With r2SCAN on r2SCAN+rVV10 geometries, we obtain for a C atom (in C10H28GeO2SbSi2; bonded to 3 H and C; one of 2 alike) of the adsorbed product of the step O-Ge(OEt)3* + Sb(SiMe3)3 → O-Ge(OEt)2(Sb(SiMe3)2)* + SiMe3(OEt) (earlier: Ge(OEt)4 binds at O-H and loses OEt as EtOH) on low-cristobalite SiO$_{2}$ (101) facet terminated by single silanols at 4.9/nm² (surface coverage 0.61 nm⁻²) (remark: the product may have lower forms; less sure, as electrons probably drifted into a level that the hole pulls down) a net Bader charge of the core-ionized carbon atom, core-hole charge included of -1.11 e and a number of electrons gained by the adsorbate on core-hole formation from Bader analysis, which overestimates the charge transfer of 0.06.